Crystal & Symmetry & Case & measured & Theory & Remark & Result \\
\hline
aqueous cleavage of the Si-N bond of Si(NH2)3-NHSiH3 (a cluster model of silicon nitride) by acetic acid & - & 3 additional explicit water molecules, 1 M etchant, associative mechanism & - & PBE0-D3(BJ)/SMD//B3LYP-D4 & this method missed its lab check & Gibbs free energy of the reactant complex relative to the separated reactants at 25 °C -2.8 kJ mol⁻¹; Gibbs energy of activation for TS1 measured from the separated reactants (Si-O formation and H transfer, 25 °C) 33.6 kJ mol⁻¹; relative Gibbs energy of intermediate 1 (adduct, 25 °C, separated reactants = 0) -9.6 kJ mol⁻¹; relative Gibbs energy of TS2 (2 H transfers, 25 °C, separated reactants = 0) 5.0 kJ mol⁻¹; G(INT2, adduct) − G(separated reactants) at 25 °C -47.1 kJ mol⁻¹; Gibbs energy ΔG of transition state 3 (silicon–oxygen bond formation) at 25 °C with respect to the reactants at infinite separation 6.5 kJ mol⁻¹ \\
substitutional N at the O site in low-density amorphous InGaZnO4 (ρ = 5.53 g/cm³) & - & O site with Ga–O = 1.85 Å and Zn–O = 1.87, 1.97 Å before defect formation, EF = E_CBM, chemical potentials from ½N2 and ½O2 & - & HISS & a learned potential made the glass; not checked against measurements, and a related check on crystals missed; a single hole may be bound too weakly; one site in one model & energy of formation for charge state 0 4.45 eV \\
rutile TiO2 & - & (100) film clamped to the lattice of RhO2, space group Pnn2, the ideal rutile cell's axes & - & GGA-PBEsol & not checked against measurements; undoped rutile TiO2 comes out much too soft & mean Ti polar displacement along the a axis 0.000 Å; average b-axis polar displacement of titanium atoms 0.000 Å; mean Ti polar displacement ⟨uc⟩ 0.170 Å \\
gaseous HfF3Cl & - & name: chlorotrifluorohafnium & - & ωB97X-D3(BJ) & - & zero-point energy 0.194 eV; min. harmonic vib. freq. 126 1/cm; highest ν_harm 674 1/cm \\
amorphous SiO2 surface with an OH density of 4.1 nm⁻² & - & reaction Mo(CO)6 → Mo(CO)5* + CO at a full inhibitor layer of bis(dimethylamino)dimethylsilane (bound by SiMe2(NMe2)2 + H* → SiC4H12N* + C2H7N; 2.1 per nm²), 1.45 nm² surface unit cell & - & HSE06-D3(BJ)//r2SCAN+rVV10 & not checked against measurements; one patch of a glass that a learned potential made; the slab has a lower form & transition-state energy relative to the separated reactants 1.01 eV; activation energy Ea referenced to the adsorbed state 1.60 eV; shift of the transition-state energy by the inhibitor, inhibited less uninhibited surface, each at its best site 0.75 eV; ΔE, separated reactants → adsorbed products 0.82 eV; overall energy change of reaction from isolated reactants to isolated products 0.94 eV \\
diamond cubic Si & - & Sn–C complex (Sn_Si–C_i), charge -1, spin 1/2, about Cs symmetry, nucleus: Si with 3 Si at 2.34 to 2.37 Å and 1 Sn at 2.63 Å, 5.78 Å from the atom with the most spin & - & PBEsol on HSE06 geometries & probably depends on the cell's size & N↑ − N↓ in the atom's Voronoi cell 0.051 electrons \\
ordered Hf0.5Zr0.5O2 & P-1 & Ti-for-Hf substitution (Ti_Hf), ordered alloy & - & r2SCAN with HSE06 band edges & a further charge may be stable; this method missed its lab check & q_max (stable charge states) 0.00 e; lowest stable charge state -2 e \\
Zr5Sn4 & P63/mcm & crystal structure from r2SCAN & - & r2SCAN with spin–orbit coupling & - & Sharvin conductance per unit area through the (0001) plane 0.395 ×10¹⁵ S/m²; Sharvin conductance per unit area through the (10-10) plane 0.242 ×10¹⁵ S/m²; Sharvin conductance per unit area through the (11-20) plane 0.245 ×10¹⁵ S/m²; Sharvin conductance per unit area through the (10-11) plane 0.361 ×10¹⁵ S/m² \\
bcc-Mo Σ11[1-10](113) STGB with N impurities & - & areal solute density 1.01 atoms/nm² & - & RPBE & the same calculation in r2SCAN missed its lab check & min. E_seg, E(most stable segregation site) − E(most stable site in bulk Mo) -2.27 eV \\
bilayer of α-In2Se3 (fourfold side down) on α-In2Se3 (fourfold side up) in AcBbA AbBcA stacking & - & P⊥ = 4 GPa, sites bottom → top, anions uppercase & - & rev-vdW-DF2 & not checked against measurements; a layer's own planes slip at some shifts, so it may keep its form only by symmetry; sensitive to the choice of valence shells & energy (enthalpy) relative to AcBbA BcCaB stacking 367.02 meV per unit cell; interlayer distance between facing atomic planes 3.336 Å \\
wurtzite ZnO with Cd on 25% of the cation sites & - & (0001) film at +3% biaxial strain, one quasi-random Zn36Cd12O48 cell & - & r2SCAN+rVV10 & not checked against measurements & a lattice parameter 3.419 Å; lattice parameter c 5.089 Å \\
hexagonal RhB & - & - & - & RPBE & not checked against measurements & ħ²ω_p² (Drude, E ∥ a) 19.3 eV²; square of the intraband plasma energy along the c axis 25.3 eV² \\
β-Ga2O3 (C2/m) with Zr on 4.17% of the Ga sites (1.6×10²¹ cm⁻³) & - & periodic array of neutral dopants, site beside 6 O, at the undoped r2SCAN lattice, site symmetry m, no spin-orbit coupling & - & LAK on r2SCAN geometries & not checked against measurements & ratio of doped to pristine band group velocity at the Fermi level, with supercell folding corrected for 0.98; Bloch spectral weight of the unfolded band at the Fermi level EF 95 %; Zr contribution to the band at the Fermi level 1.2 %; site-projected band weight at the Fermi surface (replaced atom, before doping) 2.1 % \\
bromellite (BeO) & - & C-for-Be substitution (C_Be), C relaxed into a vacancy–C_i-like complex with q = -4, phonon–electron scattering omitted, directional avg. & - & HSE06 (partly with r2SCAN force constants) + T-matrix and Boltzmann transport & the same calculation in r2SCAN missed its lab check on dopants that give free carriers; the defect's scattering is probably a little low & phonon thermal conductivity at 300 K and a defect density of 1 × 10¹⁷ cm⁻³ 381 W/(m K); phononic thermal conductivity at 300 K with 1 × 10¹⁸ defects per cubic centimeter 367 W/(m K); lattice thermal conductivity (LTC) with 1 × 10^19 defects/cm^3 at T = 300 K 272 W/(m K); lattice thermal conductivity at 300 K for a defect concentration of 1 × 10²⁰ cm⁻³ 95.5 W/(m K); κL at 300 K with 1 × 10²¹ defects/cm³ 24.3 W/(m K) \\
SiH(NMe2)3 adsorbed on Ir(111), with a quarter layer of O in fcc hollows (2×2) & - & coverage 0.98 per nm², reacted: its Si on 1 O, 1 of its N on 1 Ir, rearranged, and in the adsorbate 1 Si-H bond opened and 1 N-H bond formed, and in the surface 3 Ir-O bonds opened and 1 Ir-O bond formed & - & r2SCAN+rVV10 & not checked against measurements; other products may be lower & energy change on reactive adsorption of the gas-phase molecule (negative if exothermic) -3.77 eV \\
bare TiN(100) & - & MoO2Cl2 adsorbed, 1.16 nm² cell & - & r2SCAN+rVV10 & - & dipole moment change per cell upon adsorption (positive end outward = positive) -0.88 e Å; adsorption-induced work function change 1.34 eV; zero-point correction to the adsorption energy, ΔE_ZPE 0.03 eV; entropy change on adsorption (harmonic approximation, 250 °C, 1 bar) -207 J/(mol K) \\
zinc-blende InP & F-43m & Pt on In's site & - & DD-RSH-CAM & - & nearest-neighbor Pt-P distance (charge state -2) 2.34 Å; off-center displacement of Pt (charge state -2) 0.03 Å \\
gas-phase dipolar dissociation HOCH2CH2OH + e⁻ → CH2CH2OH⁺ (rearranged) + OH⁻ + e⁻ & - & parent molecule: ethylene glycol & - & r2SCAN-D4//ωB97X-D3(BJ) & not checked against measurements & minimum energy thermochemically required for the reaction at 0 K 8.62 eV \\
Ni2Si (110) surface & Pnma & outer planes as cut: Si/Si/Ni/Ni at depths of 0.0/0.2/0.4/0.7 Å, axes: 5.0 × 3.7 × 7.0 Å & Ni2Si (Pnma): work function 4.9 eV & r2SCAN+rVV10//rev-vdW-DF2 & not checked against measurements & WF 4.98 eV \\
organosilica glass (SiCOH) with Si:CH3 = 3:2 (model composition Si27C18O45H54) & - & reaction Si-CH3 + H2 → Si-H + CH4 of one molecule with one Si-CH3 bond, attack on Si bonded to 3 O and 1 C, cleaving one 1.84 Å bond to C that carries 3 H and 1 Si, at 110°, 111° and 112° to that bond, site chosen for low TS energy & - & r2SCAN+rVV10 & not checked against measurements; the glass is a bond-switching model & energy of the molecular precursor state relative to the gas-phase molecule plus the empty glass -0.11 eV \\
Se–Pt pair (neutral atoms, isolated) & - & lowest-lying state found, measured from the free-atom dissociation limit & - & scalar-relativistic r2SCAN & not checked against measurements; lacks spin-orbit coupling, which matters here & two-body interaction energy at 1.1 Å separation 129.8 eV; two-body interaction energy at 1.2 Å separation 79.15 eV; two-body interaction energy at 1.3 Å separation 47.60 eV; two-body interaction energy at 1.4 Å separation 27.71 eV; two-body interaction energy at 1.5 Å separation 15.05 eV; two-body interaction energy at 1.6 Å separation 7.009 eV \\
the gas-phase reaction AlH2(OiPr) → AlH(OiPr) + H & - & - & - & a collision-limit estimate on CCSD(T)//PBE0-D3(BJ) & not checked against measurements & common logarithm of an upper bound on the high-pressure-limit rate constant in s⁻¹ at 200 °C -22.5; common logarithm of an upper bound on the high-pressure-limit rate constant in s⁻¹ at 300 °C -15.6; common logarithm of an upper bound on the high-pressure-limit rate constant in s⁻¹ at 400 °C -10.8 \\
Hf2Si2O5N2 glass & - & reaction Si-N + H2O → Si-OH + H-N of one molecule with one Si-N bond, at one 1.78 Å bond picked for a low transition state and for a low product, with the attacked Si bonded to 3 O and 1 N, and the leaving N to 3 Si at angles of 116° and 120° to the bond & - & PBE0-D3(BJ) on r2SCAN+rVV10 geometries & barely checked against measurements; a learned potential made the glass; probably about 0.2 eV too low, to judge by coupled cluster on molecules; the search is unsure in glasses with a metal & ΔE‡ (relative to the separated gas molecule and glass) -0.20 eV; ETS − E(lowest state of the molecule beside the bond) 0.21 eV \\
beta-Si3N4 & P63/m & vacancy of Si, charge -2, on the N site with 3 Si at 1.73 Å & - & r²SCAN & such values missed their lab check & initial-state chemical shift of the N 1s binding energy with respect to the defect-free host, averaged over 2 atoms located 3.2 Å from the center of the defect -0.91 eV; initial-state N 1s BE shift vs. pristine bulk (one atom, 4.6 Å from defect center) -1.32 eV; initial-state N 1s BE shift vs. pristine bulk (one atom, 4.9 Å from defect center) -1.11 eV \\
cleavage of the CHClCCl–Cl bond in gas-phase C2HCl3 & - & parent molecule: trichloroethylene & - & CCSD(T)//ωB97X-D3(BJ) & not checked against measurements & BDE(0 K) 3.78 eV \\
shorted capacitor of monoclinic (P21/c) HfO2 (001) between Si-ended CoSi2(001) electrodes & - & 8 cation planes thick, clamped to the polar phase's lattice, twofold axis a along the polar phase's long axis, fluorite-type CoSi2 strained to fit the film, abrupt single-domain model & - & TASK on r2SCAN+rVV10 geometries & not checked against measurements; the electrode is strained by up to 5.6% & abs(Ez) in the film 0.0 MV/cm \\
Si DB (Si_3 back-bonded) near SiO2/Si0.75Ge0.25(001), with Si0.75Ge0.25 strained to Si & - & 0.8 Å into the Si0.75Ge0.25 from interface 2, total charge 0, reaction: Si-H → bare Si + H on a nearby anion & - & RPBE & one path at one site in one model; the same calculation in HSE06 missed its lab check & ETS − EIS 2.64 eV \\
CH2NCH* → CH2NC* + H* on the Mo/N-terminated β-Mo2N(001) surface & - & - & - & rev-vdW-DF2 & this method missed its lab check; the program warned about an electronic state & activation barrier relative to the adsorbed reactant 0.57 eV \\
rhodium cluster (n = 3) on a graphene support & - & most favorable adsorption geometry found, cluster unreacted with the surface & - & rev-vdW-DF2 & the same calculation in r2SCAN+rVV10 missed its lab check & −E_form per atom of the adsorbed cluster, relative to isolated adatoms (positive = stable) 1.03 eV; adatom detachment energy (one atom, final state an isolated adatom) 1.83 eV; energy per atom relative to the bulk metal 3.19 eV; average binding energy per atom of the supported cluster, free-atom reference (positive = bound) 2.92 eV \\
molecule of N2 occupying an interstice in an amorphous oxide of In and Zn in the atomic ratio 5:1 & - & Fermi level at the CBM, referenced to gas-phase N2 & - & HSE & a learned potential made the glass; not checked against measurements; without dispersion & SD of E_f over sites next to voids (q = 0) 0.38 eV \\
gaseous MnO2 & - & name: manganese dioxide & - & CCSD(T)//ωB97X-D3(BJ) & not checked against measurements & negative-ion vertical detachment energy 2.81 eV \\
dissociation of gaseous P(O)H2⁺ into P(O)H and H⁺ & - & - & - & ωB97M-V//ωB97X-D3(BJ) & not checked against measurements & D(0 K) 6.55 eV \\